Simulation summary

Q: What does AMSET without the carriers' screening of phonons (r2SCAN's bands fitted to HSE06's, with spin-orbit coupling) give for Rb2SiAs2 (space group Ibam, #72)?
A: The share of polar phonons in the pure crystal's scattering of holes at 600 K is 97 %, the ratio of the best axis's peak power factor with holes at 600 K by AMSET to the worst axis's at that doping is 1000, the peak power factor with holes at 600 K by AMSET along the best axis is 10.3 μW/(cm K²), the conductivity with 10¹⁹ holes per cm³ at 600 K by AMSET is 5 S/cm and the mobility with 10¹⁹ holes per cm³ at 600 K by AMSET is 3 cm²/(V s).

Q: What does AMSET without the carriers' screening of phonons (r2SCAN's bands fitted to HSE06's, with spin-orbit coupling) give for Ge2SiS6 (space group C2/c, #15)?
A: The share of polar phonons in the pure crystal's scattering of holes at 600 K is 96 %, the ratio of the best axis's peak power factor with holes at 600 K by AMSET to the worst axis's at that doping is 7.8, the peak power factor with holes at 600 K by AMSET along the best axis is 4.7 μW/(cm K²), the conductivity with 10¹⁹ holes per cm³ at 600 K by AMSET is 5 S/cm and the mobility with 10¹⁹ holes per cm³ at 600 K by AMSET is 3 cm²/(V s).

Task: estimate the AMSET without the carriers' screening of phonons (r2SCAN's bands fitted to HSE06's, with spin-orbit coupling) result for LiNO3 (lithium nitrate) (space group R-3c, #167).
Answer: share of polar phonons in the pure crystal's scattering of holes at 600 K 92 %, ratio of the best axis's peak power factor with holes at 600 K by AMSET to the worst axis's at that doping 14.6, peak power factor with holes at 600 K by AMSET along the best axis 4.2 μW/(cm K²), conductivity with 10¹⁹ holes per cm³ at 600 K by AMSET 0.00 S/cm and mobility with 10¹⁹ holes per cm³ at 600 K by AMSET 0.0 cm²/(V s)

Task: estimate the AMSET without the carriers' screening of phonons (r2SCAN's bands fitted to HSE06's, with spin-orbit coupling) result for half-Heusler TaRuSb.
Answer: share of polar phonons in the pure crystal's scattering of holes at 600 K 94 %, ratio of the best axis's peak power factor with holes at 600 K by AMSET to the worst axis's at that doping 1.0, peak power factor with holes at 600 K by AMSET along the best axis 74.3 μW/(cm K²), conductivity with 10¹⁹ holes per cm³ at 600 K by AMSET 52 S/cm and mobility with 10¹⁹ holes per cm³ at 600 K by AMSET 32 cm²/(V s)

Q: What does AMSET without the carriers' screening of phonons (r2SCAN's bands fitted to HSE06's, with spin-orbit coupling) give for BeCdGe2P4 (space group I-4, #82)?
A: The share of polar phonons in the pure crystal's scattering of holes at 600 K is 88 %, the ratio of the best axis's peak power factor with holes at 600 K by AMSET to the worst axis's at that doping is 1.1, the peak power factor with holes at 600 K by AMSET along the best axis is 45.7 μW/(cm K²), the conductivity with 10¹⁹ holes per cm³ at 600 K by AMSET is 111 S/cm and the mobility with 10¹⁹ holes per cm³ at 600 K by AMSET is 69 cm²/(V s).

Q: What does AMSET without the carriers' screening of phonons (r2SCAN's bands fitted to HSE06's, with spin-orbit coupling) give for RuTeSe (space group P213, #198)?
A: The share of polar phonons in the pure crystal's scattering of holes at 600 K is 95 %, the ratio of the best axis's peak power factor with holes at 600 K by AMSET to the worst axis's at that doping is 1.0, the peak power factor with holes at 600 K by AMSET along the best axis is 45.2 μW/(cm K²), the conductivity with 10¹⁹ holes per cm³ at 600 K by AMSET is 18 S/cm and the mobility with 10¹⁹ holes per cm³ at 600 K by AMSET is 11 cm²/(V s).

Q: What does AMSET without the carriers' screening of phonons (r2SCAN's bands fitted to HSE06's, with spin-orbit coupling) give for CdZnSeS (space group R3m, #160)?
A: The share of polar phonons in the pure crystal's scattering of holes at 600 K is 94 %, the ratio of the best axis's peak power factor with holes at 600 K by AMSET to the worst axis's at that doping is 12.7, the peak power factor with holes at 600 K by AMSET along the best axis is 7.6 μW/(cm K²), the conductivity with 10¹⁹ holes per cm³ at 600 K by AMSET is 18 S/cm and the mobility with 10¹⁹ holes per cm³ at 600 K by AMSET is 11 cm²/(V s).

Task: estimate the AMSET without the carriers' screening of phonons (r2SCAN's bands fitted to HSE06's, with spin-orbit coupling) result for Tl2Cu2SnS4 (space group Ibam, #72).
Answer: share of polar phonons in the pure crystal's scattering of holes at 600 K 99 %, ratio of the best axis's peak power factor with holes at 600 K by AMSET to the worst axis's at that doping 4.2, peak power factor with holes at 600 K by AMSET along the best axis 5.8 μW/(cm K²), conductivity with 10¹⁹ holes per cm³ at 600 K by AMSET 9 S/cm and mobility with 10¹⁹ holes per cm³ at 600 K by AMSET 6 cm²/(V s)

Task: estimate the AMSET without the carriers' screening of phonons (r2SCAN's bands fitted to HSE06's, with spin-orbit coupling) result for Cu2CdGeTeS3 (space group Cm, #8).
Answer: share of polar phonons in the pure crystal's scattering of holes at 600 K 91 %, ratio of the best axis's peak power factor with holes at 600 K by AMSET to the worst axis's at that doping 3.5, peak power factor with holes at 600 K by AMSET along the best axis 43.6 μW/(cm K²), conductivity with 10¹⁹ holes per cm³ at 600 K by AMSET 28 S/cm and mobility with 10¹⁹ holes per cm³ at 600 K by AMSET 17 cm²/(V s)

Q: What does AMSET without the carriers' screening of phonons (r2SCAN's bands fitted to HSE06's, with spin-orbit coupling) give for B3 beryllium telluride?
A: The share of polar phonons in the pure crystal's scattering of holes at 600 K is 81 %, the ratio of the best axis's peak power factor with holes at 600 K by AMSET to the worst axis's at that doping is 1.0, the peak power factor with holes at 600 K by AMSET along the best axis is 20.4 μW/(cm K²), the conductivity with 10¹⁹ holes per cm³ at 600 K by AMSET is 97 S/cm and the mobility with 10¹⁹ holes per cm³ at 600 K by AMSET is 61 cm²/(V s).

Q: What does AMSET without the carriers' screening of phonons (r2SCAN's bands fitted to HSE06's, with spin-orbit coupling) give for CuMgAuSiTe4 (space group I-4, #82)?
A: The share of polar phonons in the pure crystal's scattering of holes at 600 K is 95 %, the ratio of the best axis's peak power factor with holes at 600 K by AMSET to the worst axis's at that doping is 1.2, the peak power factor with holes at 600 K by AMSET along the best axis is 22.8 μW/(cm K²), the conductivity with 10¹⁹ holes per cm³ at 600 K by AMSET is 82 S/cm and the mobility with 10¹⁹ holes per cm³ at 600 K by AMSET is 51 cm²/(V s).

Q: What does AMSET without the carriers' screening of phonons (r2SCAN's bands fitted to HSE06's, with spin-orbit coupling) give for Cu4CdZnSn2S8 (space group P-42m)?
A: The share of polar phonons in the pure crystal's scattering of holes at 600 K is 92 %, the ratio of the best axis's peak power factor with holes at 600 K by AMSET to the worst axis's at that doping is 1.7, the peak power factor with holes at 600 K by AMSET along the best axis is 31.6 μW/(cm K²), the conductivity with 10¹⁹ holes per cm³ at 600 K by AMSET is 28 S/cm and the mobility with 10¹⁹ holes per cm³ at 600 K by AMSET is 17 cm²/(V s).